DFT results

* CuAl2-type Zr₂Ni, +2% biaxial strain in the (001) plane: DFT-PBEsol density of states within about 0.2 eV of the Fermi energy 1.167 states/eV per atom
* tetragonal Pb₂FeNbO₆ (P4/mmm): DFT-PBE (remark: not the ground state) density of states within about 0.2 eV of the Fermi energy 0.268 states/eV per atom, degree of spin polarisation around E_F -48.61 %, maximum local spin moment 3.479 μB; vs measured: PbFe0.5Nb0.5O3 (alloy, rhombohedral perovskite, R3): ordered moment = 0.8 μB (polycrystal, for Fe, 77 K, neutron diffraction)
* orthorhombic Fe₂NiCu₂ (Immm): DFT-PBEsol density of states within about 0.2 eV of the Fermi energy 0.740 states/eV per atom, degree of spin polarisation around E_F -47.29 %, maximum local spin moment 2.485 μB
* V2NbN3 (P-6), +2.25% biaxial strain in the (0001) plane: DFT (LDA) density of states within about 0.2 eV of the Fermi energy 0.260 states/eV per atom, ΔE vs. the undeformed cell 20.88 meV atom⁻¹, half-trace of the in-plane stress tensor (compression negative) 15.24 GPa